First-principles data

When C₇H₈N₂OS₂ (P1̄) is calculated with r²SCAN+rVV10, the calculated least direct gap is 2.26 eV.